| crystal | symmetry | theory | single-crystal elastic constant C44 [GPa] | maximum zone-centre vibrational frequency of the computational cell [cm⁻¹] | Poisson's ratio (Hill) | longitudinal acoustic velocity (polycrystalline average) [km s⁻¹] | transverse wave speed cT in a polycrystalline solid [km s⁻¹] | elastic Debye temperature θD [K] |
|---|---|---|---|---|---|---|---|---|
| intermetallic ScTa8 | No. 139 | PET-OMAD-S (machine-learned potential) | 27.34 | 205.4 | 0.431 | 3.400 | 1.182 | 152.6 |